First-principles data

harmonic transition-state theory on r²SCAN+rVV10//rev-vdW-DF2 run on elementary step cyclo[CH2CH2CH2CH2CH2CH]* → cyclo[CH2CH2CH2CH2CHCH]* + H* over Si-terminated WSi2(112) (tetragonal phase) (remark: the same calculation in rev-vdW-DF2 missed its lab check on barriers) finished: log10(kf/s⁻¹) at 200 °C = -4.1, log10(kf/s⁻¹) at 300 °C = -1.1, log10(kf/s⁻¹) at 400 °C = 1.0, log₁₀(k_−1/s⁻¹), reverse step, per site with θ = 1 for each reacting adsorbate, T = 300 °C = -0.4
r²SCAN+rVV10 run on amorphous SiO2 with one OH group to six Si (modelled as Si36O75H6), one NH3 molecule, at one cell's lowest site, centred 1.99 Å from the nearest atom of the undisturbed glass, closest contact N to H 1.57 Å (remark: not checked against measurements; the glass is a bond-switching model) finished: binding energy of the dissolved species in the host (free gas as zero, negative if bound) = -0.74 eV, vibrational zero-point contribution to the solution energy E_sol = 0.11 eV